## ReSTe in P-6m2
DFT-LDA results
mean density of states in a window of roughly ±0.2 eV centred on E_F: 0.845 states/eV per atom